Computed values

PBE run on Ag1 Au1, (11-20) slab, slab thickness ca. 9 Å, Miller indices {110} referred to the underlying cubic lattice finished: workfunction = 4.6 eV
r²SCAN run on orthorhombic La1 Pt2 Si2 (Cmme), indium on the silicon site (5-fold site), 1 out of 12 (remark: doubtful: it includes the strain energy of another functional's geometry) finished: substitution energy = 0.6 eV
PET-OMAD-S (machine-learned potential) run on rhombohedral Cu1 In1 S1 Te1 (R3m) finished: E_f = -0.3 eV per atom
PBE+D3(BJ) run on SnSSe (P2/m), sheet, 1 layer finished: average nearest-neighbor distance ⟨d_NN⟩ = 2.635 Å, thickness t measured between outermost atomic centres = 3.266 Å, cell length a = 3.747 Å, b-axis lattice constant = 6.473 Å
RPBE run on PtCu, (11-20) film, about 10 Å thick ({110} on the underlying cubic axes), with Ni for the outermost Cu finished: electronic density of states near the Fermi level (within about 0.2 eV) = 0.833 states/eV per atom, spin polarization near E_F = -39.14 %, largest local magnetic moment (spin contribution) = 0.812 μ_B
r²SCAN run on orthorhombic Ge7 Si1 (Amm2), carbon on the germanium site (site 4 of 5), 1 out of 28 finished: substitution energy = 2.2 eV
PBEsol run on monoclinic Al6 Nb1 Ti1 (C2/m), neutral aluminum-site vacancy (next to 8 Al, 1 Nb and 3 Ti), 24-atom supercell, elemental reference states finished: defect formation enthalpy ΔH_f = 2.8 eV
PBEsol run on trigonal Mo1 P1 (P3m1), neutral molybdenum-site vacancy, 36-atom simulation cell, Mo-rich chemical potentials finished: defect formation enthalpy ΔH_f = 2.4 eV
PBEsol run on Fe3Pt, (111) film, about 9 Å thick, with Mn for the outermost Fe finished: net magnetization = 2.5 μB per atom
PBEsol run on rhombohedral Al1 In1 O3 (R3c) (remark: doubtful) finished: hole effective mass (harmonic mean over directions) = 2.757 m0
PBEsol run on rock-salt HfC (Fm-3m), (001) surface, 11.6 Å film finished: electronic density of states near the Fermi level (within about 0.2 eV) = 0.149 states/eV per atom
PW91 run on In2GaAlSb4 (Cm), (010) surface, 9.1 Å film finished: IP = 4.6 eV
PBEsol run on AuNiSn, (001) film, about 12 Å thick, with Pb for the outermost Sn finished: workfunction = 4.1 eV
r²SCAN run on β-NiS(11-20), slab thickness = 14.1 Å finished: electronic density of states near the Fermi level (within about 0.2 eV) = 0.333 states/eV per atom
HSE06@PBE run on trigonal Mo1 S1 Se1 (P-3m1), nanosheet, 2L finished: IP = 4.7 eV
WC run on Na2SnO3 (C2/c) (remark: doubtful: it includes the strain energy of another functional's geometry) finished: E_f = -1.8 eV per atom [measured: Na2SnO3 (phase not stated): formation enthalpy -276 kcal/mol (298 K)]